First-principles data

GdNpSe4 (space group Imm2) / r2SCAN+rVV10 / Fermi-level DOS projected onto Gd 5d orbitals (per eV per Gd atom) 0.066 / Fermi-level DOS projected onto Gd 4f orbitals (per eV per Gd atom) 0.015 / Fermi-level DOS projected onto Np 6d orbitals (per eV per Np atom) 0.12 / Fermi-level DOS projected onto Np 5f orbitals (per eV per Np atom) 2.29 / Fermi-level DOS projected onto Se 4p orbitals (per eV per Se atom) 0.18
C7H15BF3N3O3S (space group P-1) / r2SCAN+rVV10 / average QTAIM atomic volume of C 8.5 Å^3 / average QTAIM atomic volume of H 6.6 Å^3 / average QTAIM atomic volume of B 3.2 Å^3 / average QTAIM atomic volume of O 18.0 Å^3 / average QTAIM atomic volume of N 11.0 Å^3 / average QTAIM atomic volume of S 4.9 Å^3
Ba2Rh3PtSb4 (space group P-4m2) / r²SCAN / imaginary part of the interband dielectric function at 3 eV 6.4 / imaginary part of the interband dielectric function at 5 eV 8.5
CsSnBrCl2 (space group I4/mcm) / r2SCAN+rVV10 / m_h* (ab plane) 0.19 m₀ / hole effective mass along c 0.080 m₀